Calculated properties

| formula | case | method | remark | Zn 2p core-level binding energy shift relative to the Zn average in the defect-free film [eV] |
|---|---|---|---|---|
| indium zinc oxide (amorphous, 2 In per 1 Zn) | Zn atom (neighbours O at 1.96, 2.00, 2.06 and 2.14 Å; H at 1.67 Å; nearest metal In at 3.00 Å; 1.67 Å from the defect) at interstitial H (charge -1; as H on metal; nearest metals Zn at 1.7 Å, In at 1.9 Å, In at 2.7 Å, In at 3.1 Å and In at 3.2 Å) | LAK ΔSCF on r²SCAN geometries | not checked against measurements; a learned potential made the glass; usually not the lowest form at this charge; without the cell's charged background, about 0.2 eV higher per unit of positive charge | -0.43 |
| gallium zinc oxide (amorphous, 1 Ga per 2 Zn) | Zn atom (neighbours O at 1.97, 2.02 and 2.03 Å; H at 1.62 Å; nearest metal Zn at 2.72 Å; 1.62 Å from the defect) at an O vacancy with one H 2.8 Å away (charge -1; as H on metal; the missing O was bonded to 3 Ga; the metals nearest to the vacant site are Ga at 1.5 Å, Ga at 1.6 Å, Ga at 2.5 Å, Zn at 3.3 Å and Zn at 3.7 Å) | LAK ΔSCF on r²SCAN geometries | not checked against measurements; a learned potential made the glass; metals trap two of the electrons, and in HSE06 such forms are almost never as stable as charge +1; without the cell's charged background, about 0.2 eV higher per unit of positive charge | -0.32 |
| amorphous In-Ga-Zn oxide (In:Ga:Zn = 1:3:6) | Zn atom (neighbours O at 1.92, 2.00 and 2.45 Å; H at 1.61 Å; nearest metal Zn at 2.75 Å; 1.61 Å from the defect) at an O vacancy with one H 2.5 Å away (charge -1; as H on metal; the missing O was bonded to 1 Ga and 2 Zn; the metals nearest to the vacant site are Zn at 1.3 Å, Ga at 1.7 Å, Ga at 2.8 Å, Zn at 2.9 Å and Zn at 3.4 Å) | LAK ΔSCF on r²SCAN geometries | not checked against measurements; a learned potential made the glass; metals trap two of the electrons, and in HSE06 such forms are almost never as stable as charge +1; without the cell's charged background, about 0.2 eV higher per unit of positive charge | 0.41 |
| indium zinc oxide (amorphous, 1 In per 2 Zn) | Zn atom (neighbours O at 1.92, 1.92 and 1.94 Å; nearest metal Zn at 2.86 Å; 2.52 Å from the defect) at an O vacancy (charge +2; the missing O was bonded to 1 In and 3 Zn; nearest metals Zn at 2.0 Å, Zn at 2.1 Å, Zn at 2.5 Å, In at 2.8 Å and In at 2.9 Å) | r²SCAN ΔSCF | not checked against measurements; a learned potential made the glass; includes a lasting rearrangement of the glass; without the cell's charged background, about 0.2 eV higher per unit of positive charge | 0.82 |
| gallium zinc oxide (amorphous, 1 Ga per 5 Zn) | Zn atom (neighbours O at 1.91, 1.95 and 1.99 Å; H at 1.78 Å; nearest metal Zn at 2.88 Å; 1.78 Å from the defect) at an O vacancy holding one H (charge +1; as H on metal; the missing O was bonded to 4 Zn; nearest metals Zn at 1.6 Å, Zn at 2.0 Å, Zn at 2.1 Å, Zn at 2.9 Å and Zn at 3.5 Å) | r²SCAN ΔSCF | not checked against measurements; a learned potential made the glass; without the cell's charged background, about 0.2 eV higher per unit of positive charge | 0.22 |
| amorphous InGaZnO_x (In/Ga/Zn molar ratio 1/1/2) | Zn atom (neighbours O at 1.92, 1.95, 2.02 and 2.17 Å; nearest metal Ga at 2.75 Å; 2.46 Å from the defect) at interstitial H (charge +1; as a hydroxyl; nearest metals Zn at 2.5 Å, Zn at 2.5 Å, In at 2.7 Å, In at 2.7 Å and In at 2.7 Å) | r²SCAN ΔSCF | not checked against measurements; a learned potential made the glass; includes a lasting rearrangement of the glass; without the cell's charged background, about 0.2 eV higher per unit of positive charge | 0.00 |
| amorphous InGaZnO_x (In/Ga/Zn molar ratio 5/1/6) | Zn atom (neighbours O at 1.91, 1.93, 1.95 and 2.05 Å; nearest metal Ga at 3.00 Å; 3.68 Å from the defect) at interstitial H (charge +1; as a hydroxyl; nearest metals Zn at 2.4 Å, Ga at 2.5 Å, In at 2.7 Å, In at 2.7 Å and In at 3.0 Å) | r²SCAN ΔSCF | not checked against measurements; a learned potential made the glass; includes a lasting rearrangement of the glass; without the cell's charged background, about 0.2 eV higher per unit of positive charge | -0.27 |
| indium zinc oxide (amorphous, 1 In per 1 Zn) | Zn atom (neighbours O at 1.99, 2.01, 2.03 and 2.08 Å; nearest metal Zn at 2.96 Å; 2.26 Å from the defect) at interstitial H (charge +1; as a hydroxyl; nearest metals Zn at 2.3 Å, Zn at 2.3 Å, Zn at 2.6 Å, In at 2.6 Å and In at 2.8 Å) | LAK ΔSCF on r²SCAN geometries | not checked against measurements; a learned potential made the glass; without the cell's charged background, about 0.2 eV higher per unit of positive charge | 0.49 |
| indium zinc oxide (amorphous, 1 In per 5 Zn) | Zn atom (neighbours O at 1.95, 1.98 and 1.99 Å; H at 1.61 Å; nearest metal Zn at 2.82 Å; 1.61 Å from the defect) at interstitial H (charge -1; as H on metal; nearest metals Zn at 1.6 Å, Zn at 1.7 Å, Zn at 2.4 Å, Zn at 2.5 Å and In at 3.1 Å) | HSE06 ΔSCF on r²SCAN geometries | not checked against measurements; a learned potential made the glass; usually not the lowest form at this charge; without the cell's charged background, about 0.2 eV higher per unit of positive charge | -0.08 |
| amorphous In-Ga-Zn oxide (In:Ga:Zn = 5:1:3) | Zn atom (neighbours O at 1.90, 1.94, 1.99 and 2.04 Å; nearest metal Zn at 3.08 Å; 2.09 Å from the defect) at an O vacancy (charge +2; the missing O was bonded to 3 In and 1 Zn; nearest metals Zn at 2.1 Å, In at 2.5 Å, In at 2.6 Å, In at 2.8 Å and Zn at 3.1 Å) | LAK ΔSCF on r²SCAN geometries | not checked against measurements; a learned potential made the glass; includes a lasting rearrangement of the glass; without the cell's charged background, about 0.2 eV higher per unit of positive charge | -0.63 |